Relaxed structures from a DFT study of In on Si's site near the interface of amorphous SiO2 on amorphous InGaZnO4

They can include metastable forms and reference structures, such as a clean host or a free molecule. Learned potentials proposed many of the starting structures, and made any amorphous part.

A periodic cell (Ga20In20O150Si35Zn20), relaxed in r2SCAN:
245
Lattice="11 0 0 0 11 0 0 0 26.3236" pbc="T T T"
O 4.85 10.282 0.003
Si 9.348 10.082 0.135
O 6.794 1.868 0.324
O 7.663 9.942 0.258
O 9.8 0.542 0.511
O 4.747 3.698 0.503
O 1.62 7.467 0.52
Zn 8.888 2.155 0.622
Zn 0.492 5.785 0.648
Ga 6.326 0.16 0.76
O 2.248 2.526 0.782
O 2.216 10.456 0.839
In 5.446 5.737 0.861
O 9.578 6.004 1.011
O 6.668 7.419 1.114
O 10.064 8.999 1.141
In 8.642 7.572 1.864
Ga 0.978 8.687 1.931
Zn 2.996 3.895 2.068
In 1.943 0.998 2.239
O 9.061 3.228 2.212
O 1.074 4.716 2.247
O 6.069 10.785 2.521
O 4.348 5.368 2.651
Zn 4.659 9.369 2.785
Ga 10.706 3.586 2.907
O 2.783 8.443 2.853
O 0.021 7.447 3.088
O 0.784 10.222 3.147
O 6.024 2.809 3.189
O 0.462 1.98 3.349
O 3.542 10.928 3.399
O 3.152 2.537 3.517
Zn 7.884 2.463 3.503
O 8.188 8.542 3.645
Ga 5.585 4.486 3.799
Zn 3.715 6.962 3.76
O 7.05 5.59 3.927
Zn 7.442 10.283 3.888
Zn 0.804 5.878 3.99
In 5.064 1.197 4.079
Ga 2.272 9.825 4.191
O 8.58 0.82 4.27
O 5.189 8.189 4.327
O 10.392 4.464 4.561
In 10.658 0.61 4.719
In 9.975 8.151 4.765
O 2.475 6.085 4.936
Zn 6.887 7.382 4.878
Ga 2.58 2.186 5.245
O 6.216 10.875 5.33
In 8.432 4.896 5.403
O 1.75 0.548 5.475
O 4.815 4.558 5.479
O 7.304 3.126 5.623
O 2.698 8.983 5.72
O 8.611 6.925 5.823
O 10.559 9.811 5.751
O 4.279 1.86 5.985
O 0.217 6.936 6.044
Zn 5.096 9.28 6.059
Ga 3.211 4.977 6.322
In 7.901 1.2 6.416
O 10.073 1.825 6.399
O 1.89 3.545 6.354
Zn 10.869 3.611 6.44
Ga 1.91 7.5 6.502
Ga 5.681 3.505 6.788
O 6.293 7.97 7.071
O 9.44 4.752 7.334
In 2.064 10.445 7.331
O 3.088 6.414 7.444
Ga 10.04 6.591 7.488
Zn 10.08 9.773 7.629
O 4.268 10.148 7.61
O 8.217 10.511 7.574
Ga 4.561 0.962 7.74
O 6.177 1.871 7.703
O 6.59 4.868 7.797
O 4.018 3.9 7.927
O 1.506 8.564 8.091
Ga 7.573 8.853 8.061
O 2.767 1.269 8.296
O 9.265 8.075 8.28
Zn 10.319 1.594 8.431
Ga 2.379 3.065 8.431
Zn 5.703 6.626 8.425
O 0.33 10.958 8.502
O 8.482 2.217 8.656
O 0.436 6.097 8.708
O 0.529 3.205 8.77
Ga 7.955 4.022 8.761
In 2.323 7.016 9.392
O 4.393 7.674 9.524
Ga 6.842 1.502 9.588
O 5.066 0.719 9.69
Ga 10.808 4.685 9.656
Zn 4.831 4.138 9.84
O 6.911 9.143 9.779
In 4.814 9.633 9.884
O 8.979 4.974 9.989
Zn 0.732 9.617 9.995
O 6.601 3.315 10.171
O 3.082 3.061 10.268
O 6.338 6.153 10.45
O 2.715 10.05 10.502
O 3.542 5.584 10.551
In 2.946 1.078 10.72
O 10.154 10.41 10.893
O 1.29 8.015 10.983
O 7.482 0.746 11.172
Ga 7.987 6.013 11.214
O 0.598 4.958 11.304
In 8.221 9.718 11.285
Ga 4.83 6.799 11.351
O 9.626 2.538 11.562
Zn 2.443 4.33 11.569
O 9.057 7.422 11.704
Ga 10.46 0.927 11.921
O 1.256 1.483 12.04
O 4.79 8.537 12.122
In 7.584 2.698 12.163
In 0.164 6.946 12.315
O 3.852 0.325 12.461
Zn 10.721 3.76 12.596
O 7.797 4.831 12.721
In 2.824 9.258 12.655
O 5.524 2.525 12.774
O 4.461 5.895 13.037
O 7.49 9.415 13.319
Si 4.859 1.141 13.425
O 6.703 7.021 13.404
O 2.116 7.191 13.358
O 2.547 4.392 13.524
O 9.822 10.984 13.478
O 10.603 5.402 13.681
Zn 8.621 7.904 13.688
Si 3.031 5.966 13.811
O 10.508 8.369 13.8
O 1.32 10.317 13.898
Ga 5.781 8.64 13.996
O 5.904 0.197 14.112
Zn 7.789 0.182 14.148
O 10.862 2.506 14.087
Si 7.211 5.641 14.075
In 1.738 1.504 14.175
O 8.217 2.093 14.175
Si 10.779 9.891 14.242
In 4.638 3.831 14.284
O 3.817 1.901 14.476
O 4.003 9.285 14.564
O 8.533 6.263 14.942
Si 9.545 2.48 15.032
O 6.323 4.69 14.964
Si 9.923 5.389 15.137
O 3.4 5.928 15.397
O 9.359 3.968 15.619
O 10.262 9.977 15.799
O 6.087 8.01 15.865
O 1.643 2.132 16.134
Si 3.871 9.8 16.118
O 10.976 5.918 16.221
O 9.767 1.502 16.295
O 2.603 10.749 16.405
O 7.806 10.88 16.479
O 5.192 10.613 16.567
O 4.295 3.888 16.712
Si 9.434 10.995 16.744
Si 3.646 5.4 16.904
O 6.133 1.955 17.131
O 3.838 8.539 17.121
Si 6.414 0.352 17.246
Si 2.267 1.146 17.206
Si 5.301 7.8 17.263
O 2.2 5.273 17.627
O 4.803 6.266 17.613
Si 0.602 5.627 17.674
Si 4.835 2.721 17.75
O 3.617 1.693 17.952
O 9.826 10.742 18.28
O 1.241 0.819 18.41
O 0.442 7.038 18.439
O 10.765 4.486 18.468
O 6.084 8.372 18.618
O 6.513 10.952 18.815
O 5.289 3.388 19.149
Si 10.834 0.678 19.16
O 10.037 2.078 19.32
Si 5.982 9.654 19.642
O 2.606 7.925 19.689
Si 10.438 3.57 19.764
Si 1.111 7.339 19.86
O 4.413 9.805 20.047
O 3.177 4.125 20.448
O 0.144 0.037 20.601
Si 4.77 3.966 20.559
O 0.21 8.417 20.64
O 0.762 3.403 20.674
O 9.267 4.198 20.719
O 1.207 5.96 20.687
O 5.339 5.462 20.808
Si 3.408 8.798 20.789
Si 1.793 4.533 21.141
O 6.737 9.637 21.085
Si 0.692 9.761 21.412
O 2.307 9.688 21.591
O 5.155 3.013 21.806
O 4.179 7.732 21.757
Si 5.096 6.438 22.075
Si 8.948 3.98 22.295
O 7.679 3.014 22.495
O 6.572 6.927 22.465
O 6.2 0.793 22.64
Si 6.865 10.305 22.592
O 1.962 4.629 22.734
O 9.033 8.007 22.844
O 8.467 10.554 22.826
Si 6.225 2.388 22.852
O 0.016 9.778 22.864
O 10.276 3.431 23.032
O 8.628 5.395 23.082
O 4.412 5.548 23.277
Si 7.957 6.887 23.253
Si 9.527 9.474 23.38
O 6.276 9.379 23.767
Si 2.974 5.064 23.9
O 5.827 2.786 24.387
Si 10.672 3.431 24.612
O 2.409 6.384 24.666
O 3.048 3.733 24.836
O 0.843 2.35 24.864
O 7.689 6.967 24.856
O 9.634 9.505 24.977
O 2.883 9.102 25.085
O 3.094 0.952 25.161
O 10.995 4.923 25.212
O 9.236 3.144 25.345
Si 2.348 2.393 25.484
In 8.786 5.254 25.62
In 6.246 8.473 25.606
Si 2.806 7.579 25.693
Si 3.236 10.487 25.907
Si 6.016 3.167 25.963
O 6.922 4.531 26.135
O 4.365 7.258 26.136

A periodic cell (Ga40In41O300Si69Zn40, charge +1), relaxed in HSE06:
490
Lattice="11 11 0 -11 11 0 0 0 26.3236" pbc="T T T"
O -6.232 10.322 0.004
Si -1.678 10.089 0.087
Si 9.297 10.102 0.106
O -3.369 9.968 0.183
O 7.611 9.989 0.233
O -1.244 11.562 0.406
O 9.762 11.574 0.376
O -4.291 12.907 0.365
O 6.734 12.915 0.411
O 1.57 7.515 0.531
O -6.35 14.779 0.547
O 4.665 14.751 0.533
O 1.576 18.506 0.527
Zn -2.144 2.176 0.576
Zn 0.444 5.824 0.596
Zn -2.157 13.163 0.576
Zn 0.44 16.831 0.592
O 2.172 2.511 0.735
Ga -4.721 11.168 0.699
Ga 6.267 11.187 0.739
O 2.182 13.516 0.729
O -8.843 10.461 0.828
O 2.186 10.476 0.825
In -5.605 5.788 0.888
In 5.401 5.818 0.904
O -1.463 6.062 0.992
O -1.467 17.074 0.981
O -4.338 7.436 1.09
O 6.634 7.484 1.112
O -0.985 9.055 1.154
O -0.99 20.078 1.166
In -2.39 18.634 1.831
In -2.377 7.62 1.856
Ga 0.94 8.735 1.929
Ga 0.966 19.745 1.933
Zn 3.006 3.888 1.987
Zn 2.997 14.892 1.985
O -1.931 3.241 2.169
O 1.059 4.747 2.194
In -9.087 12.019 2.214
In 1.923 12.02 2.21
O -1.93 14.242 2.157
O 1.056 15.744 2.185
O -4.962 10.807 2.464
O 6.021 10.803 2.495
O 4.325 5.43 2.671
Zn -6.41 9.422 2.721
O 4.327 16.414 2.661
Zn 4.607 9.407 2.775
Ga -0.3 3.62 2.87
O -8.266 8.501 2.864
O 2.732 8.485 2.865
Ga -0.295 14.611 2.853
O -0.007 7.498 3.099
O -10.233 10.28 3.14
O 0.758 10.274 3.117
O 0 18.501 3.08
O 6 13.839 3.202
O -4.997 13.872 3.179
O 0.453 2.022 3.33
O 0.458 13.017 3.326
O -7.487 10.967 3.387
O 3.503 10.96 3.4
Zn 7.868 13.513 3.45
Zn -3.131 13.539 3.452
O -7.878 13.556 3.461
O 3.133 13.558 3.458
O -2.824 8.586 3.622
O 8.159 8.577 3.611
Zn 3.667 18.012 3.742
Zn 3.673 7.008 3.765
Zn -3.563 10.344 3.807
Zn 7.428 10.331 3.839
Ga -5.434 15.541 3.791
Ga 5.556 15.516 3.789
O -3.971 5.603 3.899
Zn 0.819 5.914 3.897
O -3.958 16.624 3.877
Zn 0.806 16.913 3.895
In -5.956 12.241 3.998
In 5.042 12.216 4.043
O -5.839 8.234 4.247
Ga -8.765 9.9 4.225
Ga 2.224 9.866 4.185
O -2.432 11.884 4.213
O 8.56 11.87 4.23
O 5.145 8.232 4.313
O -0.631 4.542 4.503
O -0.622 15.514 4.497
In -0.352 0.638 4.668
In -0.369 11.645 4.666
In -1.063 19.166 4.741
Zn -4.143 7.406 4.787
Zn 6.855 7.415 4.79
In -1.053 8.159 4.775
O 2.432 17.128 4.925
O 2.421 6.162 4.955
O -4.782 10.954 5.25
Ga -8.439 13.195 5.199
Ga 2.556 13.211 5.181
O 6.198 10.91 5.284
In -2.552 15.978 5.346
In -2.582 4.962 5.381
O 1.714 11.586 5.431
O -9.255 11.553 5.462
O 4.787 15.587 5.464
O -6.196 15.665 5.473
O -3.676 14.225 5.582
O 7.308 14.189 5.614
O -8.381 9.008 5.739
O 2.61 9.034 5.737
O -0.46 9.847 5.688
O -0.549 20.855 5.683
O -2.44 6.976 5.791
O -2.447 17.984 5.793
Zn -5.884 9.336 5.92
O 4.244 12.879 5.926
O -6.709 12.951 5.881
Zn 5.106 9.338 6.022
O 0.175 7.017 6.137
O 0.161 17.973 6.053
O -0.906 1.9 6.297
O 1.889 3.587 6.286
Zn -0.127 3.685 6.326
Ga 3.176 5.025 6.293
In -3.115 12.265 6.33
In 7.916 12.252 6.345
O -0.945 12.882 6.337
O 1.88 14.566 6.298
Zn -0.133 14.662 6.342
Ga 3.177 15.991 6.285
Ga 1.873 7.551 6.541
Ga 1.862 18.506 6.479
Ga -5.303 14.605 6.739
Ga 5.677 14.542 6.755
O -4.753 7.986 6.975
O 6.242 8.008 7.048
O -1.548 4.814 7.301
In 2.027 10.506 7.281
O -1.542 15.817 7.293
O -6.682 10.233 7.44
In -8.913 10.453 7.41
O 3.002 17.396 7.432
O 2.964 6.402 7.483
O -2.798 10.553 7.455
O 8.159 10.567 7.527
Ga -0.958 17.652 7.518
Ga -0.954 6.623 7.567
Zn -0.939 9.841 7.562
O 4.25 10.185 7.585
Ga -6.44 12.059 7.595
O 6.147 12.859 7.62
O -4.822 12.961 7.61
Zn -0.967 20.847 7.563
O -4.389 4.91 7.729
Ga 4.516 12.008 7.675
O -4.4 15.931 7.772
Ga -3.44 8.878 7.874
O 4.021 14.906 7.901
O -6.992 14.962 7.909
Ga 7.543 8.9 7.972
O -8.22 12.363 8.116
O 1.456 19.541 8.106
O -1.761 8.141 8.245
O 1.558 8.64 8.2
O 2.754 12.283 8.241
Zn -0.635 1.664 8.305
Zn -0.671 12.663 8.349
O -1.772 19.138 8.256
Ga 2.379 3.109 8.378
Zn -5.258 6.626 8.372
Zn 5.758 6.692 8.437
O -10.71 10.997 8.433
O 0.317 11.006 8.428
Ga 2.393 14.061 8.421
O 8.5 13.211 8.481
Ga -3.01 4.01 8.636
O -2.53 13.273 8.592
Ga -3.002 15.077 8.646
O 0.555 3.265 8.74
O 0.553 14.263 8.74
O 0.398 17.205 8.799
O 0.371 6.167 8.872
In 2.292 7.015 9.434
Ga 6.865 12.446 9.421
In 2.354 18.041 9.376
O -6.571 7.65 9.483
O 4.325 7.713 9.539
In -6.231 9.662 9.534
Ga -4.204 12.608 9.496
O -4.144 9.189 9.569
O -5.934 11.766 9.555
Ga -0.183 15.712 9.634
Ga -0.172 4.656 9.725
O 6.849 9.151 9.683
O 5.05 11.749 9.689
In 4.758 9.687 9.752
O -8.29 10.181 9.83
Zn -6.22 15.138 9.807
Zn 4.874 15.062 9.814
O -2.012 15.99 9.916
Zn 0.8 20.581 9.919
O -2.003 4.819 9.976
Zn 0.821 9.681 9.971
O 6.665 14.267 9.968
O -4.447 14.385 10.122
O -7.948 14.03 10.244
O 3.127 14.07 10.233
O -4.62 17.341 10.401
O -4.658 6.082 10.472
O 3.583 5.607 10.649
In -8.025 12.021 10.617
O 3.49 16.6 10.561
O 2.781 10.172 10.711
O -0.799 10.492 10.779
In -2.755 9.889 10.888
O 10.241 10.243 10.887
O 7.665 11.647 10.912
In 3.058 12.169 10.924
O 1.332 8.044 11.101
In 8.284 9.581 11.098
O -3.534 11.844 11.056
Ga -2.991 16.978 11.155
O 1.529 19.124 11.189
Ga -3.035 5.734 11.271
Ga -6.185 6.695 11.304
Ga 4.846 6.898 11.283
O 0.577 15.98 11.291
O 0.63 4.895 11.393
O -1.177 2.426 11.496
O -1.449 13.58 11.539
Zn 2.412 15.307 11.537
Zn 2.479 4.286 11.588
O -1.962 18.422 11.682
Ga -0.44 0.783 11.842
O -1.929 7.092 11.759
Ga -0.538 12.001 11.854
O 1.193 12.659 11.934
In 7.77 13.564 11.868
O -6.256 8.352 12.139
O 4.75 8.676 12.066
O -9.653 12.278 12.065
In -3.508 13.809 12.095
O -7.108 10.957 12.202
In 0.288 17.883 12.336
In 0.152 6.87 12.365
O 5.736 13.478 12.364
O -3.342 4.53 12.633
Zn -0.403 14.811 12.573
O -3.406 15.89 12.583
Zn -0.366 3.756 12.667
In 2.626 9.069 12.659
O -5.557 13.261 12.709
O -3.426 9.38 12.765
In -8.208 8.9 12.868
O 3.574 12.117 12.995
O 4.815 6.195 13.149
O 4.598 16.629 13.086
O 7.498 9.277 13.158
Si -6.193 11.835 13.195
O 2.257 6.977 13.356
O -1.153 11.013 13.367
O 2.252 17.841 13.415
O 2.989 4.34 13.472
Zn -2.432 7.855 13.509
O 9.918 10.923 13.461
Si 5.069 12.533 13.514
O 2.456 15.153 13.471
Ga -5.198 8.991 13.557
O -0.549 16.451 13.618
O -0.622 5.414 13.708
O -0.55 8.384 13.716
Ga 5.614 9.25 13.67
O 5.905 11.137 13.694
Zn -3.128 11.158 13.702
Zn -2.294 18.872 13.656
O 1.308 10.26 13.754
O -5.065 10.886 13.826
O -0.405 19.311 13.762
Si 3.348 5.917 13.861
In 5.975 15.175 13.909
Si 3.158 16.58 13.913
O -9.615 10.165 13.993
Zn 7.858 11.117 14.014
In 1.871 13.006 13.972
Si -0.211 9.907 14.139
O -2.836 13.046 14.053
O 8.255 13.014 14.072
O -0.179 13.597 14.107
O -0.1 2.542 14.163
In -9.363 12.304 14.191
O -7.246 12.412 14.337
In -4.297 16.739 14.319
Si -0.18 20.808 14.258
O -4.239 7.66 14.443
O 3.9 9.357 14.517
In -6.441 14.291 14.504
O -6.914 9.111 14.607
O 5.034 13.521 14.76
Si -1.492 2.47 15.013
O 6.008 7.676 15.036
Si -1.562 13.529 14.956
O -2.457 17.524 14.998
Si -1.22 16.465 15.086
Si -1.145 5.387 15.232
O -4.868 15.128 15.252
O -1.876 15.038 15.45
O 3.529 5.784 15.471
O -2.256 6.557 15.477
O 3.461 16.668 15.496
O -1.801 3.954 15.572
O -4.552 5.205 15.554
Si -3.903 6.628 15.67
O -0.716 10.057 15.69
O -0.739 20.924 15.786
O 2.093 13.032 15.946
Si 3.884 9.723 16.108
O 1.765 1.805 16.151
O 0.138 5.635 16.165
Si -6.95 9.609 16.162
O -1.311 12.578 16.234
O -0.103 16.824 16.177
O -1.258 1.465 16.254
O 6.494 7.839 16.392
O -5.663 10.543 16.373
O 5.264 10.544 16.351
O 7.806 10.807 16.384
O -3.148 10.829 16.535
O -8.279 10.404 16.596
O 2.61 10.551 16.598
Si -1.535 11.043 16.671
Si 9.416 10.956 16.705
O -6.852 14.651 16.906
Si 3.647 5.215 16.981
O 3.994 8.404 17.04
Si 3.558 16.147 17.028
O -4.308 7.309 17.075
O 4.304 14.742 17.061
O -6.751 8.379 17.156
Si 6.428 11.224 17.215
Si 2.404 12.073 17.167
Si -4.542 11.204 17.288
Si -8.679 11.835 17.28
O -4.885 12.797 17.328
O 6.235 12.819 17.315
Si 5.297 7.602 17.548
O 2.033 16.042 17.582
Si 0.507 16.576 17.638
O 2.211 5.205 17.704
Si 0.615 5.527 17.681
O 4.792 6.073 17.733
Si -5.688 7.438 17.914
Si -6.214 13.516 17.925
Si 4.91 13.553 17.928
O 3.743 12.438 18.025
O 4.47 17.069 18.013
O -7.374 12.416 18.072
O 9.753 10.702 18.247
O -1.071 10.789 18.185
O 1.207 12.084 18.246
O 0.501 18.039 18.331
O 0.401 6.977 18.359
O -9.784 11.587 18.423
O -0.262 4.43 18.481
O -0.433 15.562 18.486
O 6.499 10.66 18.723
O -4.546 10.617 18.79
O 5.969 8.136 18.927
Si -0.123 11.767 19.068
Si -0.207 0.574 19.154
O -0.918 2.013 19.286
O -5.196 8.089 19.323
O -1.006 13.099 19.323
O -5.799 14.214 19.308
O 5.354 14.116 19.385
O 2.524 7.955 19.616
O 2.575 19.122 19.611
Si -0.606 3.509 19.765
Si 1.033 7.346 19.784
Si 5.915 9.565 19.751
Si -0.686 14.609 19.766
Si 1.149 18.371 19.756
Si -5.12 9.611 19.914
O 4.347 9.787 20.094
O -6.654 9.954 20.309
O 3.119 14.946 20.446
O 3.094 4.13 20.51
O 0.123 8.439 20.532
O 0.263 11.07 20.463
O 1.391 16.996 20.543
O 1.147 5.989 20.645
O 0.172 19.336 20.599
O 0.024 21.944 20.608
O 0.687 3.423 20.721
O -1.838 4.09 20.659
O 0.639 14.515 20.674
Si 4.707 14.845 20.658
Si -6.329 14.9 20.661
O -1.889 15.173 20.712
O 5.297 5.379 20.848
Si 3.314 8.762 20.777
Si -7.681 8.844 20.859
O 5.228 16.37 20.859
Si 1.782 15.544 21.091
Si 1.703 4.573 21.163
O 6.676 9.681 21.163
O -4.27 9.778 21.262
Si 0.621 9.767 21.326
Si 0.584 20.673 21.42
O 2.215 9.611 21.606
O -6.96 7.679 21.741
O 4.069 7.656 21.697
O -8.819 9.645 21.681
O -6.001 13.985 21.943
O 5.006 14 21.997
Si -5.997 6.419 22.067
Si 5.007 6.398 22.068
Si -2.154 3.981 22.245
Si -2.175 14.97 22.291
O -4.53 6.968 22.414
O 6.459 6.94 22.458
O -3.444 14.012 22.513
O 7.573 14.04 22.512
O -0.126 9.842 22.736
Si 6.794 10.326 22.674
O 1.923 15.713 22.684
O 1.845 4.722 22.752
O -2.093 8.069 22.811
Si -4.218 10.376 22.78
O 6.143 11.806 22.752
O -2.098 18.988 22.835
O -2.445 5.442 22.925
O 8.391 10.551 22.918
O -4.918 11.832 22.875
O -0.097 20.688 22.862
O -0.829 3.457 23.001
Si -4.882 13.43 22.97
Si 6.152 13.399 22.953
O -0.833 14.436 23.006
O -2.634 10.63 23.064
O -2.493 16.385 23.064
Si -3.131 6.898 23.178
Si -3.161 17.864 23.246
O 4.322 5.547 23.286
O 4.362 16.58 23.323
Si -1.543 9.493 23.392
Si -1.572 20.422 23.405
O -4.86 9.374 23.843
O 6.178 9.371 23.798
Si 2.89 5.072 23.916
Si 2.913 16.078 23.89
O 5.806 13.808 24.488
O -5.234 13.917 24.478
Si -0.429 3.479 24.573
Si -0.427 14.464 24.579
O 2.368 6.373 24.736
O 2.357 17.369 24.712
O 0.732 2.39 24.837
O 2.963 3.713 24.804
O -3.386 6.924 24.788
O 0.741 13.383 24.836
O 2.967 14.723 24.791
O -3.427 17.933 24.847
O -1.312 9.428 24.978
O -1.436 20.404 24.998
O -8.17 9.104 25.075
O 2.832 9.114 25.073
O -8.026 11.939 25.115
O 2.987 11.95 25.102
O -0.105 4.967 25.173
O -0.106 15.953 25.175
O -1.863 3.212 25.315
O -1.862 14.194 25.319
Si 2.24 2.382 25.441
Si 2.252 13.392 25.433
In -2.293 5.295 25.638
In -4.795 8.445 25.619
In 6.192 8.495 25.619
In -2.296 16.276 25.641
Si 2.76 7.608 25.713
Si 2.757 18.593 25.701
Si -7.836 10.495 25.885
Si 3.178 10.51 25.875
Si 5.961 14.207 26.049
Si -5.057 14.231 26.059
O -4.134 4.564 26.241
O -6.687 7.286 26.164
O 4.315 7.308 26.17
O 4.79 10.338 26.295
O -4.128 15.565 26.29
